DFT results

amorphous In-Ga-Zn oxide (In:Ga:Zn = 3:1:2), O atom (bonded to 3 In, 1 Ga and 1 Zn; to 2 In, 1 Ga and 1 Zn without the defect; 2.77 Å from the defect) at an O vacancy holding one H (charge -1; as H on metal; the missing O was bonded to 3 In; nearest metals In at 1.5 Å, In at 2.2 Å, Ga at 2.5 Å, In at 2.7 Å and In at 3.5 Å) by r²SCAN (remark: not checked against measurements; a learned potential made the glass; it may ionize in a larger cell; metals trap two of the electrons, and in HSE06 such forms are almost never as stable as charge +1; includes a lasting rearrangement of the glass; without the cell's charged background, about 0.2 eV higher per unit of positive charge; with the core hole its sign may differ) → initial-state contribution to the O 1s binding energy shift from the average over O atoms in the defect-free film 0.38 eV, change in the atom's initial-state O 1s binding energy on introducing the defect 0.34 eV
a-InGaZnO (In:Ga:Zn = 2:1:2), O atom (bonded to 2 In and 1 Zn; to 3 In and 1 Zn without the defect; 2.40 Å from the defect) at an O vacancy holding one H (charge -1; as H on metal; the missing O was bonded to 3 In and 1 Ga; nearest metals Ga at 1.6 Å, In at 2.2 Å, In at 2.4 Å, In at 2.5 Å and Ga at 3.4 Å) by r²SCAN (remark: not checked against measurements; a learned potential made the glass; it may ionize in a larger cell; metals trap two of the electrons, and in HSE06 such forms are almost never as stable as charge +1; includes a lasting rearrangement of the glass; without the cell's charged background, about 0.2 eV higher per unit of positive charge; with the core hole its sign may differ) → initial-state contribution to the O 1s binding energy shift from the average over O atoms in the defect-free film -0.78 eV, change in the atom's initial-state O 1s binding energy on introducing the defect -0.70 eV
amorphous InGaZnO4 of low density (5.24 g/cm³), O atom (bonded to 1 In, 1 Ga and 1 Zn; 2.76 Å from the defect) at interstitial H (charge -1; as a hydroxyl; nearest metals Zn at 2.5 Å, Ga at 2.5 Å, In at 2.6 Å, In at 2.7 Å and Zn at 3.0 Å) by r²SCAN (remark: not checked against measurements; a learned potential made the glass; metals trap two of the electrons, and in HSE06 such forms are almost never as stable as charge +1; includes a lasting rearrangement of the glass; without the cell's charged background, about 0.2 eV higher per unit of positive charge; with the core hole its sign may differ) → initial-state contribution to the O 1s binding energy shift from the average over O atoms in the defect-free film -0.12 eV, change in the atom's initial-state O 1s binding energy on introducing the defect -0.23 eV
amorphous In-Zn oxide (In:Zn = 1:5), O atom (bonded to 2 In and 2 Zn; 2.76 Å from the defect) at an O vacancy holding two H (charge 0; as two H on metals; the missing O was bonded to 3 In; nearest metals In at 2.0 Å, In at 2.3 Å, In at 2.8 Å, Zn at 3.5 Å and Zn at 3.6 Å) by r²SCAN (remark: not checked against measurements; a learned potential made the glass; with the core hole its sign may differ) → initial-state contribution to the O 1s binding energy shift from the average over O atoms in the defect-free film 0.07 eV, change in the atom's initial-state O 1s binding energy on introducing the defect 0.10 eV
a-InGaZnO (In:Ga:Zn = 1:1:2), O atom (bonded to 3 In; 3.54 Å from the defect) at an O vacancy holding one H (charge -1; as H on metal; the missing O was bonded to 3 In and 1 Zn; nearest metals Zn at 1.9 Å, In at 2.2 Å, In at 2.6 Å, In at 3.1 Å and Zn at 3.7 Å) by r²SCAN (remark: not checked against measurements; a learned potential made the glass; metals trap two of the electrons, and in HSE06 such forms are almost never as stable as charge +1; includes a lasting rearrangement of the glass; without the cell's charged background, about 0.2 eV higher per unit of positive charge; with the core hole its sign may differ) → initial-state contribution to the O 1s binding energy shift from the average over O atoms in the defect-free film -0.35 eV, change in the atom's initial-state O 1s binding energy on introducing the defect -0.08 eV
a-InGaZnO (In:Ga:Zn = 1:3:2), O atom (bonded to 1 In, 1 Ga and 1 Zn; 3.11 Å from the defect) at an O vacancy holding two H (charge +2; as one H on metal and a hydroxyl; the missing O was bonded to 1 In, 1 Ga and 2 Zn; nearest metals Ga at 1.7 Å, Zn at 2.1 Å, Zn at 2.3 Å, In at 2.8 Å and Ga at 3.5 Å) by r²SCAN (remark: not checked against measurements; a learned potential made the glass; without the cell's charged background, about 0.2 eV higher per unit of positive charge; with the core hole its sign may differ) → initial-state contribution to the O 1s binding energy shift from the average over O atoms in the defect-free film 0.26 eV, change in the atom's initial-state O 1s binding energy on introducing the defect 0.25 eV
a-InGaZnO (In:Ga:Zn = 2:1:1), O atom (bonded to 2 Ga and 2 Zn; 2.92 Å from the defect) at an O vacancy holding one H (charge -1; as H on metal; the missing O was bonded to 2 Ga and 1 Zn; nearest metals Ga at 1.7 Å, Ga at 1.9 Å, Zn at 2.4 Å, Ga at 2.6 Å and Ga at 3.7 Å) by r²SCAN (remark: not checked against measurements; a learned potential made the glass; the structure isn't a minimum in HSE06; metals trap two of the electrons, and in HSE06 such forms are almost never as stable as charge +1; without the cell's charged background, about 0.2 eV higher per unit of positive charge; with the core hole its sign may differ) → initial-state contribution to the O 1s binding energy shift from the average over O atoms in the defect-free film 0.49 eV, change in the atom's initial-state O 1s binding energy on introducing the defect 0.01 eV
amorphous In-Zn oxide (In:Zn = 1:1), O atom (bonded to 2 In and 1 Zn; to 3 In and 1 Zn without the defect; 2.09 Å from the defect) at an O vacancy (charge +2; the missing O was bonded to 3 In and 1 Zn; nearest metals In at 2.1 Å, Zn at 2.5 Å, In at 2.6 Å, In at 2.6 Å and In at 3.5 Å) by r²SCAN (remark: not checked against measurements; a learned potential made the glass; includes a lasting rearrangement of the glass; without the cell's charged background, about 0.2 eV higher per unit of positive charge; with the core hole its sign may differ) → initial-state contribution to the O 1s binding energy shift from the average over O atoms in the defect-free film -0.38 eV, change in the atom's initial-state O 1s binding energy on introducing the defect -0.08 eV